DFT results

Compound & Symmetry & System & Functional & Result \\
\hline
Cu2InAlS2Se2 & P1 & - & MACE-MPA-0 (machine-learned potential) & lowest optical phonon at the zone centre (negative if imaginary) 64.06 cm⁻¹ \\
HfZrTiS6 & P312 & on the lattice of HfZrTiSe6 & optB88-vdW & lowest optical phonon at the zone centre (negative if imaginary) -48.11 cm⁻¹ \\
AlBAs2 & R3m & - & GGA-PBEsol & lowest optical phonon at the zone centre (negative if imaginary) 84.83 cm⁻¹; mean lattice thermal conductivity at 300 K 56.09 W/(m K); lattice thermal conductivity across the c axis at 300 K 60.33 W/(m K); lattice thermal conductivity along the c axis at 300 K 47.63 W/(m K); mean lattice thermal conductivity at 300 K with a single isotope of each element 56.65 W/(m K) \\
Sc2Cd & P63/mmc & - & vdW-DF-cx & lowest optical phonon at the zone centre (negative if imaginary) 77.54 cm⁻¹ \\
CdZnSSe & Pmm2 & - & SG4 & lowest optical phonon at the zone centre (negative if imaginary) 57.45 cm⁻¹ \\
V2MoCr & Fm-3m & ε_[110] = +1.5%, uniaxial & MACE-MPA-0 (machine-learned potential) & lowest optical phonon at the zone centre (negative if imaginary) 240.8 cm⁻¹ \\
MgScIrPt & F-43m & - & PET-OMAD-S (machine-learned potential) & lowest optical phonon at the zone centre (negative if imaginary) 123.4 cm⁻¹ \\
CaBi2SnO6 & R3 & - & GGA-PBEsol & lowest optical phonon at the zone centre (negative if imaginary) 76.97 cm⁻¹; mean electronic relative permittivity 5.656; long-wavelength refractive index (mean over directions) 2.378; birefringence (extraordinary less ordinary index) -0.078 \\
Ru3CoNi2 & Pmmm & keeping the Fe3CoNi2 lattice & PET-OMat-S (machine-learned potential) & lowest optical phonon at the zone centre (negative if imaginary) 121.5 cm⁻¹ \\
LaAlSi & P-6m2 & - & HISS & lowest optical phonon at the zone centre (negative if imaginary) 97.21 cm⁻¹ \\
Cs4KH5 & R-3m & - & PET-OMAD-S (machine-learned potential) & lowest optical phonon at the zone centre (negative if imaginary) 24.79 cm⁻¹ \\
CoSi & Pnma & +1.2% biaxial strain in the (001) plane & GGA-PBEsol & lowest optical phonon at the zone centre (negative if imaginary) 145.8 cm⁻¹ \\
Na3ZnF6 & R3 & keeping the Na3HgF6 lattice & SevenNet-l3i5 (machine-learned potential) & lowest optical phonon at the zone centre (negative if imaginary) 96.03 cm⁻¹ \\
IrCu8 & I4/mmm & - & HSE & lowest optical phonon at the zone centre (negative if imaginary) 119.4 cm⁻¹ \\
anti-CdI2-type Ti2O & - & applied [11-20]–[1-100] shear of +1.5% & GGA-PBEsol & lowest optical phonon at the zone centre (negative if imaginary) 157.0 cm⁻¹ \\
YN & P63/mmc & - & GGA-PBEsol & lowest optical phonon at the zone centre (negative if imaginary) 120.3 cm⁻¹ \\